{"formula": "GaAuO2", "sg": "P3m1", "case": "on the lattice of AuAlO2", "xc": "PBE", "Fermi velocity averaged over the Fermi surface [10⁵ m/s]": 1.312}
{"formula": "Si4Ge3C", "sg": "P-43m", "case": "-1.5% biaxial strain in the (001) plane", "xc": "r2SCAN", "mass density [g/cc]": 4.023, "⟨d_NN⟩ [Å]": 2.137, "minimum distance from C to its nearest neighbors [Å]": 2.010, "first-shell C bond distance (max.) [Å]": 2.010, "perpendicular strain ε_⊥ along the (001) normal [%]": 1.049}